Compound, Space group, Case, expt., Theory, Remark, Result
ZnCd3O4, P-43m, -, -, vdW-DF, -, formation energy per atom -1.3 eV per atom
CdInGaSe4, I-4, "point defect Zn(Ga), 1 out of 5", -, LDA, doubtful: it includes the strain energy of another functional's geometry, substitutional energy 1.1 eV
AgAl, P-3m1, "(10-10) facet, 10.3 Å thick", -, PET-OMat-S (machine-learned potential), -, γ_surf 0.8 J/m^2
Pt4Ni2CuAgAl8, Imm2, -, -, PBE, -, cell volume per atom 14 Å3/atom
HfTh3Pd12, P-3m1, "point defect V(Th)^0 (site 1 of 2), 32-atom supercell", -, PBEsol, -, average DOS within approximately ±0.4 eV of the Fermi level 0.302 states/eV per atom
aluminium monoxycarbide, R3m, -, -, PBE, doubtful: it includes the strain energy of another functional's geometry, formation energy per atom -1.1 eV per atom
B2CS, -, nanosheet, -, PBE0@PBE, doubtful, conduction band minimum below the vacuum level 2.7 eV
FePt2Ni, P4/mmm, "point defect V(Fe)^0, 32-atom cell, chemical potentials of the pure elements", -, PET-OMat-S (machine-learned potential), -, E_f 1.3 eV
CsKNa2, P4/mmm, -, -, MACE-MPA-0 (machine-learned potential), -, "E_mix (ref. CsK3 and CsNa3, both P4/mmm) -0.079 meV/atom"
PbBrI, R3m, "sheet, 3 layers", -, rev-vdW-DF2, -, cleaving energy 0.2 J/m^2
Cd3ZnS2Se2, R3m, "point defect Cl(S) (next to 4 Cd), 25% Cl-doped", -, PBEsol, doubtful, total magnetization of the cell 0.167 μ_B; maximum local spin moment 0.042 μ_B
GaAl2, P-3m1, "B substituting for Ga, 1 in 9", -, PBEsol, -, unit-cell edge length a 2.849 Å; c-axis length 7.030 Å; mean dopant–neighbour distance over the 12 closest atoms 2.903 Å; relative change in mean atomic volume -1.052 %
ZrSn3S8, P-3m1, -, -, PET-MAD-S 1.6+D3(BJ) (machine-learned potential), -, cell volume per atom 23 Å3/atom
Hg4S2SeTe, Cm, -, -, Stillinger-Weber (force field), without LO-TO splitting, top zone-centre optical mode 334 cm^-1
alpha-CdSO4, Pmn21, "(100) surface, 9.9 Å film", -, PBE, -, conduction band minimum below the vacuum level 4.9 eV
monoclinic ZrO2, P21/c, "(010) surface, 10.4 Å film", ZrO2 (phase not stated): electron affinity = 2.5 eV, r2SCAN+rVV10, -, conduction band minimum below the vacuum level 1.3 eV